First-principles data

According to DFT-PBEsol, a neutral Cd vacancy (site 1 of 3) in rhombohedral AlCd3InO6 in R3m (supercell of 33 atoms) has a total magnetization of the cell of 2 μ_B and a largest local spin magnetic moment μ_spin of 0.419 μ_B.
According to DFT-PBEsol, Cr at the Ni position in cubic NiO6OsTl2 in Fm-3m (substitution level 1/4) (remark: not the ground state; doubtful: the moment doesn't fit the electron count, so bands are partly filled on this k-mesh) has a total magnetization of the cell of 7.778 μ_B and a largest local spin magnetic moment μ_spin of 2.115 μ_B.
At the DFT-r2SCAN level, Pt at the Cr position in cubic CrF6K2Li in Fm-3m (substitution level 1/4) (remark: doubtful: two programs disagree under PBEsol) shows a total magnetization of the cell of 10 μ_B.
At the DFT-r2SCAN level, Pt at the Ag position in rhombohedral Ag3Bi2CsRb2 in R-3m (substitution level 1/12) shows a total magnetization of the cell of 1 μ_B and a largest local spin magnetic moment μ_spin of 0.265 μ_B.